Calculated properties

formula & symmetry & case & theory & remark & result \\
\hline
Pt2SeSTe2 & P3m1 & - & r2SCAN+D3(BJ) & - & atomic volume 21.7 Å³ per atom \\
ordered SnSe$_{0.75}$S$_{0.25}$ & Pm$\bar{3}$m, No. 221 & - & PET-OMat-S (machine-learned potential) & doubtful: the cell and its end members may not have kept one structure & alloy formation enthalpy from the Fm$\bar{3}$m parent compounds SnSe and SnS 10.50 meV/atom \\
ZnS & - & (10$\bar{1}$0) thin film, about 10 Å thick, with tellurium in place of the outermost sulfur & PW91 & - & EA 3.35 eV \\
RuCoZnGe & F$\bar{4}$3m, No. 216 & - & MACE-MPA-0 (machine-learned potential) & - & B$_0$ 190 GPa \\
AuAlGa & F-43m & - & DFT (PBEsol) & - & lowest optical-branch frequency at the BZ center (negative for an imaginary mode) 161.0 1/cm \\
MoSSe & Cm, No. 8 & 2D sheet, 2-layer stack & r2SCAN+D3(BJ) & doubtful & EA 3.98 eV \\
LiVO$_2$ & R$\bar{3}$m, No. 166 & - & DFT (PBEsol) & - & atomic volume 8.2 Å³ per atom \\
Ga2SeS & R3m & sheet, 2 layers & PBE+D3(BJ) & - & mean nearest-neighbour distance 2.419 angstrom; separation of the outermost nuclei along the surface normal 12.60 angstrom; average interlayer distance d 7.854 angstrom \\